Calculated properties

compound; space group; case; functional; result; observed
ordered In0.5Ga0.5Se; P-3m1; Pb substituting for In, 12.5% Pb-doped, under -1.2% (0001) epitaxial strain; PBE0; "calculated largest Eg near the Fermi energy 0.434 eV; calculated energy of the lowest unoccupied state relative to the highest occupied state 0.000 eV"; -
MgPbSeTe; R3m; neutral Se vacancy, 28-atom supercell; LAK; "calculated largest Eg near the Fermi energy 1.054 eV; calculated energy of the lowest unoccupied state relative to the highest occupied state 1.054 eV"; -
SiO2; P1; -; HSE06@PBE; "calculated largest Eg near the Fermi energy 7.470 eV; calculated energy of the lowest unoccupied state relative to the highest occupied state 7.470 eV"; SiO2 (phase not stated): band gap 9.0 eV (300 K)
WMoTe4; P-3m1; Bi substituting for Te (site 3 of 4), 1 in 24; HSE06 hybrid DFT; "calculated largest Eg near the Fermi energy 0.749 eV; calculated energy of the lowest unoccupied state relative to the highest occupied state 0.000 eV; maximum local spin moment 0.217 μ_B"; -
ordered Si0.5Ge0.5; Pmma; Al substituting for Si, 1 out of 16; rev-vdW-DF2; "calculated largest Eg near the Fermi energy 0.248 eV; calculated energy of the lowest unoccupied state relative to the highest occupied state 0.000 eV"; Si0.5Ge0.5 (alloy, amorphous): optical gap 1.45 eV (film, hydrogenated a-Si,Ge:H, about 50 at.% Ge, glow discharge, Tauc plot)
TaSbO5; Pm; Sn substituting for Sb, 1 out of 4; DFT (PBE); "calculated largest Eg near the Fermi energy 1.346 eV; calculated energy of the lowest unoccupied state relative to the highest occupied state 0.000 eV"; -
Ag2ZnSiO4; Pc; Ge substituting for Si, 1 out of 4; r2SCAN meta-GGA; "calculated largest Eg near the Fermi energy 0.879 eV; calculated energy of the lowest unoccupied state relative to the highest occupied state 0.879 eV"; -
GeBi2Sb2Te7; P3m1; -; HSE06 hybrid DFT; "calculated largest Eg near the Fermi energy 0.452 eV; calculated energy of the lowest unoccupied state relative to the highest occupied state 0.452 eV"; -